Calculated properties

- iron platinum nickel silicide Fe2Pt5Ni2Si (P4/mmm, tetragonal): PBEsol+SOC (remark: doubtful) density of states within about 0.2 eV of the Fermi energy 1.062 states/eV per atom, largest local spin magnetic moment μ_spin 2.834 Bohr magnetons, largest magnitude of the atomic orbital moment μ_L 0.077 Bohr magnetons
- ZrAgGa (P63/mmc): HISS+SOC density of states within about 0.2 eV of the Fermi energy 0.619 states/eV per atom
- Hf-Ir-Au-Al compound Hf3IrAu2Al3 (P-62m, hexagonal), under 12 GPa: LDA density of states within about 0.2 eV of the Fermi energy 0.455 states/eV per atom
- Co2 Ga1 Hf2 Pt2 Zn1 (P-4m2, tetragonal), under 3 GPa: r²SCAN density of states within about 0.2 eV of the Fermi energy 0.229 states/eV per atom, spin polarisation in the vicinity of the Fermi level 96.31 %, largest local spin magnetic moment μ_spin 1.547 Bohr magnetons
- hafnium manganese gallium carbide HfMnGaC (P-6m2, hexagonal): WC density of states within about 0.2 eV of the Fermi energy 0.594 states/eV per atom, spin polarisation in the vicinity of the Fermi level -22.10 %, largest local spin magnetic moment μ_spin 1.281 Bohr magnetons, spin-orbit-induced magnetic anisotropy energy (positive for an easy axis) -0.122 meV/atom, MAE per unit volume (positive for easy-axis anisotropy) -1.487 MJ/m³, orbital part of the moment on the most strongly magnetic element 0.015 Bohr magnetons
- MgLaFe (C2/m), at 2 GPa: BEEF-vdW density of states within about 0.2 eV of the Fermi energy 1.060 states/eV per atom
- Ir-Ni compound Ir7Ni (Fm-3m, cubic), -1.5% axial strain in the [110] direction: PBEsol density of states within about 0.2 eV of the Fermi energy 1.107 states/eV per atom, spin polarisation in the vicinity of the Fermi level 2.33 %, largest local spin magnetic moment μ_spin 0.848 Bohr magnetons, total energy per atom referenced to zero strain 5.783 meV/atom, uniaxial stress (tension positive) -8.987 GPa
- A15 V3Sn (Pm-3n), -2.4% uniaxial strain along [111]: PBEsol density of states within about 0.2 eV of the Fermi energy 1.498 states/eV per atom, total energy per atom referenced to zero strain 0.050 meV/atom, uniaxial stress (tension positive) -0.876 GPa
- ZrRuCoIn (F-43m): r²SCAN density of states within about 0.2 eV of the Fermi energy 0.154 states/eV per atom, average Fermi velocity 3.111 10⁵ m/s, isotropic shear modulus μ (Hill approximation) 92.62 GPa, polycrystalline Young's modulus (Hill) 237.2 GPa, Poisson's ratio (Hill) 0.281, longitudinal sound velocity v_l (polycrystalline) 5.647 km s⁻¹
- chromium germanide Cr7Ge (I4/mmm, tetragonal): PBEsol (remark: doubtful) density of states within about 0.2 eV of the Fermi energy 0.675 states/eV per atom, spin polarisation in the vicinity of the Fermi level -10.07 %, largest local spin magnetic moment μ_spin 0.791 Bohr magnetons
- ordered Mg0.5Cd0.5SnO2 (Cmmm, orthorhombic), with the lattice vectors of MgCdZn2O4: LDA density of states within about 0.2 eV of the Fermi energy 0.273 states/eV per atom
- Sn-Zn compound SnZn3 (Pm-3m, cubic): WC density of states within about 0.2 eV of the Fermi energy 0.377 states/eV per atom
- B2 VRu, under 16 GPa: PBEsol density of states within about 0.2 eV of the Fermi energy 1.463 states/eV per atom, average Fermi velocity 3.382 10⁵ m/s
- AuCu3Sn4 (C2/m): r²SCAN density of states within about 0.2 eV of the Fermi energy 0.305 states/eV per atom
- LuNiC2 (P4/nmm), on the lattice of ScNiC2: HSE06 density of states within about 0.2 eV of the Fermi energy 0.272 states/eV per atom
- Mn-Fe-Co compound Mn2Fe3Co5 (P4/mmm, tetragonal), under 6 GPa: PBEsol density of states within about 0.2 eV of the Fermi energy 1.361 states/eV per atom, spin polarisation in the vicinity of the Fermi level 28.01 %, largest local spin magnetic moment μ_spin 1.950 Bohr magnetons